First-principles data

According to MEAM (force field), the (010) surface of Ti2Ni (Cmcm) (8.6 Å film) has a surface energy of 2.46 J/m².

According to HSE12s, a substitutional indium impurity at the titanium site (InTi) (3-fold site) in trigonal ordered TiMoS3.5Te0.5 (#156) (1/8 substitution) has a net spin moment of the cell of 1.875 μB and a largest spin moment on one atom of 0.398 μB.

At the r2SCAN level, monoclinic AgHg2InS3Se (#8) shows a mean distance from S to its 4 nearest neighbours of 2.548 Å and a mean distance from Se to its 4 nearest neighbours of 2.654 Å.

At the r2SCAN level, tetragonal ordered Mg0.5Cd0.25Zn0.25Se(100) surface (#121) (14.8 Å thick layer) shows an electron affinity of 5.34 eV.